Calculated properties

Compound  Symmetry  System  Functional  Remark  Result
ordered Sr0.5Ca0.5AgO2  P-1  -  DFT-HSE06  -  calculated band gap 1.54 eV
LuO6Sc3  R-3  -  DFT-PBEsol  -  average electron effective mass 1.33 m_0
Br2O6Sr  C2/c  -  DFT-HSE06  -  bulk modulus 28 GPa
ordered Ga0.2Al0.8P0.8As0.2  R3m  [0001], [11-20] shear strain component = +3.6%  TM  doubtful: the cell isn't fully relaxed  average electron effective mass 0.34 m_0